Calculated properties

hydroxylated α-Al2O3(0001), with 15.3 bridging OH per nm², band of the Al-O stretch of OH bonded to two Al (one mode per cell) at the reacting site after the step O-H* + SiMe2(NMe2)2 → O-SiMe2(NMe2)* + HNMe2, 1.4 nm² cell by GGA-PBEsol (remark: the product may have lower forms) => average length of the bonds undergoing the stretching vibration 1.822 angstrom
gaseous BMe3(PMe3), name: trimethyl(trimethylphosphine)boron by G0W0@ωB97X-D3(BJ)//ωB97X-D3(BJ) => EB of occupied level 1 (numbered from the HOMO, degenerate levels grouped) 9.3 eV, EB of occupied level 2 (numbered from the HOMO, degenerate levels grouped) 9.6 eV, EB of occupied level 3 (numbered from the HOMO, degenerate levels grouped) 12.4 eV, EB of occupied level 4 (numbered from the HOMO, degenerate levels grouped) 12.6 eV, EB of occupied level 5 (numbered from the HOMO, degenerate levels grouped) 13.4 eV, EB of occupied level 6 (numbered from the HOMO, degenerate levels grouped) 14.3 eV